Computed values

- H on O's site in a stack of monoclinic HfO2(010) between TiN(001) electrodes with 3.7 more O per nm², interface #1, 2.0 Å from the electrode's outermost atomic layer, first shell of 2 Hf and 1 Ti, 9.4×10¹³/cm²: LAK (remark: one site in one model; not checked against measurements) defect formation energy at the electrode Fermi level, referenced to H2 and O2 molecules 4.72 eV